Calculated properties

compound; space group; system; functional; remark; result
6-coordinate surface site on α-AlF3(01-12); -; reaction Al* + 3 F* + PEt3(g) → Al vacancy + AlF3(PEt3)(g) at a top Al atom (originally bonded to 6 F), surface unit cell of 1.92 nm²; rev-vdW-DF2//r2SCAN+rVV10; not checked against measurements; net reaction energy per atom removed 3.21 eV
amorphous mixed oxide of indium, gallium and zinc in the atomic proportions 3:2:1; -; "O atom (bonded to 2 In and 1 Ga; 2.81 Å from the defect) at an O vacancy holding one H (charge -1; as H on metal; the missing O was bonded to 1 In and 2 Ga; nearest metals Ga at 1.8 Å, In at 2.4 Å, Ga at 2.8 Å, In at 3.4 Å and Ga at 3.5 Å)"; HSE06 on r2SCAN geometries; "such values missed their lab check; a learned potential made the glass; it may ionize in a larger cell; metals trap two of the electrons, and in HSE06 such forms are almost never as stable as charge +1"; ¹⁷O quadrupole coupling constant (C_Q) 4.71 MHz
bilayer of α-In2Se3-type In2S3 (fourfold side down) on α-In2Se3-type In2S3 (fourfold side up) sliding from AcBbA BcCaB to AcBbA CaAbC stacking; -; compressive normal stress of 2 GPa across the layers, letters run bottom to top, capital letters denote anions; rev-vdW-DF2; "not checked against measurements; a layer's own planes slip at some shifts, so it may keep its form only by symmetry"; "lattice parameter fixed to that of the isolated monolayer 3.891 angstrom; change in electrostatic potential difference across the slab (vacuum above minus vacuum below) -32.0 mV; 2D ferroelectric polarization (half the magnitude of the out-of-plane dipole change per area on switching) 0.142 pC/m"
monoclinic HfO2; -; Li interstitial next to Sn at the Hf position, charge 0, spin 1/2, about C1 symmetry, nucleus: O with 2 Hf at 2.03 to 2.13 Å, 1 Sn at 2.14 Å and 1 Li at 2.22 Å, 2.14 Å from the atom with the most spin; PBEsol on HSE06 geometries; this charge is never the stable one; "¹⁷O Fermi contact term -61.2 MHz; ¹⁷O dipolar hyperfine coupling T (A∥ = a_iso + 2T) -10.0 MHz; N↑ − N↓ in the atom's Voronoi cell 0.068 electrons"
amorphous ternary oxide containing gallium and zinc in a mole ratio of 1 to 2; -; "O atom (bonded to 1 Ga and 2 Zn; 3.70 Å from the defect) at an O vacancy (charge +2; the missing O was bonded to 1 Ga and 3 Zn; nearest metals Ga at 2.1 Å, Zn at 2.4 Å, Zn at 2.4 Å, Zn at 2.6 Å and Zn at 3.3 Å)"; DFT (r2SCAN); "such values missed their lab check; a learned potential made the glass; includes a lasting rearrangement of the glass"; "¹⁷O quadrupole coupling constant (C_Q) 4.95 MHz; asymmetry ηQ of the quadrupole coupling tensor 0.35"
HfSiO4 with an amorphous structure; -; reaction Si-O + CH3OH → Si-OCH3 + H-O of one molecule with one Si-O bond, at one 1.62 Å bond picked for a low transition state, with the attacked Si bonded to 4 O, and the leaving O to 1 Si and 2 Hf at angles of 93° and 171° to the bond, before the molecule comes; r2SCAN+rVV10; a learned potential made the glass; "atoms-in-molecules (AIM) charge on the Si undergoing attack 3.24 e; Bader charge q(O) of the leaving atom -1.50 e"
bare (10-10) facet of hexagonal wurtzite ZnO; -; O atom (bonded to C, and to Zn of the surface) of intact adsorbed HCOOH, surface coverage 0.75 nm⁻²; HSE06 ΔSCF on r2SCAN+rVV10 geometries; at best metastable, as a reacted form is lower; "binding energy Eb of the oxygen 1s level with respect to the vacuum level of the surface without adsorbates (calibrated to one measured line) 536.00 eV; oxygen 1s core-electron binding energy shift (ΔCEBE) from the same level in the substrate 0.62 eV"
H_i near the Al2O3/InP(001) interface with In termination; -; 0.7 Å into the amorphous Al2O3 from interface 2, the lower cation-terminated (001) face of InP against Al2O3, bonded to 1 O at charge +1, bonded to 1 In at charge -1; DFT (r2SCAN); "one site in one model; one charge is only metastable; includes a wider rearrangement of the stack; its depth differs with its charge; the same calculation in HSE06 missed its lab check"; Fermi level position above the InP VBM where the stable charge state changes between +1 and -1 1.42 eV
amorphous mixed oxide of indium, gallium and zinc in the atomic proportions 1:4:1; -; "O atom (bonded to 3 Ga and 1 Zn; 3.22 Å from the defect) at an O vacancy (charge +2; the missing O was bonded to 1 In, 2 Ga and 1 Zn; nearest metals Ga at 1.9 Å, Zn at 2.2 Å, In at 2.3 Å, Ga at 2.4 Å and Ga at 3.5 Å)"; HSE06 on r2SCAN geometries; "such values missed their lab check; a learned potential made the glass; includes a lasting rearrangement of the glass"; ¹⁷O quadrupole coupling constant (C_Q) -3.08 MHz
Mo(C6H6)2/SiH3N(CH3)2 process 5 Mo(C6H6)2 (gas) + 3 SiH3N(CH3)2 (gas) -> Mo5Si3 (solid) + 10 C6H6 (gas) + 3 CH3NCH2 (gas) + 6 H2 (gas); -; -; CCSD(T) with measured sublimation enthalpies and rev-vdW-DF2's formation energy of the solid; -; enthalpy of reaction at 298 K -8.01 eV
hydroxylated α-cristobalite SiO2(101) with 4.9 single silanols per nm²; -; "reaction O-Mn(EtCp)* + N2H4 → O-Mn(NHNH2)* + EtCpH (co-reactant's ligand exchange; following O-H* + Mn(EtCp)2 → O-Mn(EtCp)* + EtCpH; the grafted Mn is bonded to one O and one OH of the surface), surface cell area 1.63 nm²"; rev-vdW-DF2//r2SCAN+rVV10; not checked against measurements; "adsorption energy of the reactant before it reacts (negative values mean binding) -0.84 eV; overall reaction energy, from separated reactants to separated products 0.63 eV; reaction energy from separated reactants to adsorbed products, before desorption -0.20 eV; energy of desorption of the gaseous product 0.82 eV"
interfacial C replacing Si in the CSL-matched interface of bcc Ta(110) with B20 CoSi(001); -; A = 1.15 nm² per solute, coincidence lattice of 6:15 surface meshes, azimuthal rotation 1°, Ta strained by 2.7% and -3.2%; RPBE; "the same calculation in r2SCAN missed its lab check; an idealized interface, with no sites tried inside the Ta; a lower structure may exist; a lower, rearranged form isn't counted; the interface was relaxed in a higher electronic state; the host has moments that may be an artifact; the conductor would break within itself first"; change in Griffith work of interfacial separation per solute atom (Rice-Wang, negative if embrittling), solute on the tantalum fracture surface -0.36 eV
ordered Hf0.5Zr0.5O2; No. 7; N at the O position, O site, 1 Hf + 2 Zr neighbours at a mean 2.11 Å, net moment 0 μB at charge +3 and 1 μB at charge +2, metastable form at charge +2; DD-r2SCAN + one-dimensional multiphonon theory with HSE06 coupling; "it has rearranged away from the named sites; a lower electronic state was found; the carrier changes its orbital on the way; one vibration describes it poorly; from an extrapolated curve; near or past the s-wave limit, so it only shows fast capture; such values missed their lab check badly, and real capture can be far faster"; σn(T = 300 K) for direct multiphonon capture of an electron at a defect of charge +3 1.3e-12 cm²
the aqueous cleavage of the Si-O bond of Si(OH)2-O in the ring Si(OH)2O(SiH2O)3 (a cluster model of SiO2) by H2PO4⁻; -; 3 further explicit waters, etchant at 1 mol/L, associative path; r2SCAN-D4/SMD//B3LYP-D4; "this method missed its lab check; the change with temperature is unreliable"; "log10(k_Eyring/s⁻¹) per bond at 80 °C with 1 mol/L etchant 1.6; log10(k_Eyring/s⁻¹) per bond at 160 °C with 1 mol/L etchant 1.7"
zinc blende Si0.5Ge0.5; -; Mn at the Si position, an ordered alloy, charge -1, spin 2, about Cs symmetry, nucleus: Ge with 3 Si at 2.37 to 2.39 Å and 1 Mn at 2.52 Å, 2.52 Å from the atom with the most spin; hybrid DFT (HSE06); "may be spin-contaminated; the isotropic part lacks core polarization"; "isotropic ⁷³Ge hyperfine constant 15.1 MHz; b(⁷³Ge) (hyperfine tensor with A∥ = a + 2b) 3.45 MHz"
zinc-blende GaP; F-43m; N on P's site next to O on P's site, charge -1, C1 symmetry, local vibrational mode: the 2nd highest of 5; DFT (r2SCAN); the cell may be too small; "KE(defect O)/KE(mode) 0.86; KE(defect N)/KE(mode) 0.05; fraction of the mode's kinetic energy on a Ga atom 1.93 Å from the defect's O atom 0.04; fraction of the mode's kinetic energy on a Ga atom 1.95 Å from the defect's O atom 0.03; tilt of the defect O atom's oscillation direction away from ⟨110⟩ 6 degrees"
one Mn adatom on graphene stretched biaxially by 3%; -; -; r2SCAN+rVV10; this method missed its lab check on barriers; lowest hopping diffusion barrier 0.130 eV
the reaction Al(CH3)3* → Al(CH3)2* + CH3* on Al-terminated Al3Ti(110) precovered with 3.6 CH3CH(CH3)O per nm²; -; 1.4 nm² cell; optB88-vdW//rev-vdW-DF2; "the same calculation in rev-vdW-DF2 missed its lab check on clean surfaces' barriers; an adsorbed state may be short-lived; the saddle has no imaginary mode on a rigid slab; the layer rearranges into a higher form than its reference, and a lower one may exist"; Ea from the adsorbed reactant 0.63 eV
β-Ga2O3; C2/m; Ca on Ga's site next to a vacancy of O, charge +2, spin 1/2, on the Ga site with 4 O at a mean 1.84 Å and the O site with 3 Ga at a mean 1.91 Å, about C1 symmetry, nucleus: O with 2 Ga at 1.90 to 2.06 Å and 1 Ca at 2.34 Å, with the most spin; hybrid DFT (HSE06); -; "¹⁷O principal hyperfine coupling constant (smallest in magnitude) 66.5 MHz; principal component of A(¹⁷O) with the second-largest magnitude 68.9 MHz; ¹⁷O A-tensor eigenvalue of largest magnitude -309 MHz; core-polarization contribution to the ¹⁷O isotropic hyperfine coupling constant 107 MHz"
substrate-free Hf0.5Zr0.5O2 film 6 cation layers thick, cut parallel to the (101) plane of the tetragonal P42/nmc crystal; -; indexed on a 3.6 × 3.6 × 5.2 Å cell, Hf and Zr in alternate planes, bare, doped with 1 Si for Hf per 45 Å² cell, dopants in the outermost cation layer; r2SCAN on r2SCAN+rVV10 geometries; "the same calculation in r2SCAN+rVV10 missed its lab check; the doped film is only metastable"; dopant segregation energy referenced to the film's central layers (negative when segregation is favoured) -0.289 eV per Si
CoSi2; Fm-3m; randomly placed Ir atoms on Co sites, 12.1 per 100 lattice sites, or 36% of the Co sites; DFT (PBEsol); a cell changed shape, which a film might not allow; g(EF), electronic density of states per atom at the Fermi level 0.31 states/(eV atom)
Be-doped layered hexagonal ZnO (25% of cation sites, layers held flat); -; Zn36Be12O48 SQS supercell, one configuration, coherent with wurtzite (0001) at -3% biaxial strain; DFT (PBEsol); the same calculation in HSE06 missed its lab check; calculated bandgap energy (counting any defect levels) 1.41 eV
NO adsorbed on Ru(0001) precovered with 1.3 dmbd per nm²; -; 1.59 nm² cell, dmbd: 2,3-dimethylbutadiene; RPBE//rev-vdW-DF2; the same calculation in rev-vdW-DF2 missed its lab check on clean surfaces; chemisorption or physisorption energy (negative if bound) -2.20 eV
Zn interstitial in a-La2O3; -; charge state q = +1, electron chemical potential at midgap, average over the cells' most stable sites; HSE06 on r2SCAN geometries; "not checked against measurements; a learned potential made the glass; charge or spin leaves the guest in some cells; the glass settled further in some cells"; solution energy relative to an isolated Zn atom -0.66 eV